DFT results

AlGa7P3As5 in #6 by PBE => conduction-band effective mass 0.07 m_e
ZnMg2O3 in #187, +2.4% strain along [1-100], no Poisson relaxation by PBE => min. optical phonon freq. at Γ (imag. as negative) 99.65 cm^-1, average high-frequency dielectric constant 3.580, zero-frequency electronic refractive index (directional average) 1.892
elpasolite (dipotassium sodium hexafluoroaluminate), -2% biaxial strain parallel to (111) by r2SCAN => static ε_r 5.7
Al3Ga2InN6 in #156, -3% strain along [0001], no Poisson relaxation by PBEsol => energy relative to the unstrained structure 12.00 meV/atom, uniaxial normal stress (compression negative) -10.92 GPa
Mg4CBr4 in #139 by LDA => calculated smallest valence-to-conduction band gap at the same k-point 0.815 eV
WTiO5 in #107 by PBEsol => volume per atom 17.4 A^3/atom
rubidium hexaiodoplatinate in #225 by PET-OMat-S (machine-learned potential) => formation energy -0.92 eV/atom
zinc-blende GaSb in F-43m, on the lattice of AlSb by PET-MAD-S 1.6+D3(BJ) (machine-learned potential) => longitudinal sound velocity v_l (polycrystalline) 3.904 km s⁻¹, polycrystalline shear wave velocity 2.280 km s⁻¹, elastic-constant Debye temperature T_D 244.8 K [experiment: unstrained GaSb (F-43m): longitudinal speed of sound = 4.26 km/s (298 K), transverse speed of sound = 2.52 km/s, Debye temperature = 265 K]